Calculated properties

[r2SCAN+rVV10] GaF3 adsorbed on α-cristobalite SiO2(101) with 4.9 single silanols per nm², coverage 0.61 per nm², intact: substrate deformation energy E_def,sub = 0.32 eV, E(adsorbate in adsorbed geometry) − E(relaxed free adsorbate) = 0.36 eV, adsorbate-surface interaction energy E_int at the adsorbed geometry = -2.41 eV, E_ads,nl (nonlocal dispersion part of the adsorption energy) = -0.16 eV, ΔZPE_ads = 0.03 eV, maximum adsorbate vibrational wavenumber (harmonic approximation) = 721 cm^-1